tetragonal AgNi5Te8 (space group I-4m2, tetragonal), neutral V_Ni (6-fold site), 28 atoms/cell / LDA / density of states within about 0.4 eV of the Fermi level 0.638 states/eV per atom
rhombohedral Sc3Rh4Ga (space group R-3m, rhombohedral) / TASK / density of states within about 0.4 eV of the Fermi level 0.303 states/eV per atom
Hf6PdAs2 (space group P31m) / SOGGA / density of states within about 0.4 eV of the Fermi level 0.597 states/eV per atom
LaY3Te4O4 (space group C2) / PBEsol / density of states within about 0.4 eV of the Fermi level 0.222 states/eV per atom / energy of mixing from LaTeO and YTeO in the Cmce structure 5.889 meV/atom
BaLa4 (space group I4/mmm), neutral Ba-on-La antisite (next to 12 La), 25-atom cell / r²SCAN+SOC / density of states within about 0.4 eV of the Fermi level 1.481 states/eV per atom
tetragonal Ta4AlGe (space group I422, tetragonal) / BEEF-vdW / density of states within about 0.4 eV of the Fermi level 0.619 states/eV per atom
tetragonal La2Ir3PdAl4 (space group P-4m2, tetragonal), neutral Pd_La, 40 atoms/cell / rev-vdW-DF2 / density of states within about 0.4 eV of the Fermi level 0.555 states/eV per atom
monoclinic PdNb2S6 (space group C2/m, monoclinic), Cl_S (site 1 of 3), substituted fraction x = 1/18 / r²SCAN+D3(BJ) / density of states within about 0.4 eV of the Fermi level 0.174 states/eV per atom
cubic LiCu2Si (space group Fm-3m, cubic) / HSE06 / density of states within about 0.4 eV of the Fermi level 0.183 states/eV per atom
monoclinic Mo4ReS8Se2 (space group Cm, monoclinic) / HSE03 / density of states within about 0.4 eV of the Fermi level 0.364 states/eV per atom
orthorhombic La2YIrO7 (space group Ama2, orthorhombic) / PBEsol / density of states within about 0.4 eV of the Fermi level 0.383 states/eV per atom / spin polarisation near the Fermi level -25.97 % / largest spin moment on one atom 0.867 μB
Sc6IrSb2 (space group P31m), neutral Sc vacancy (12-fold site), 27-atom cell / PBEsol / density of states within about 0.4 eV of the Fermi level 0.979 states/eV per atom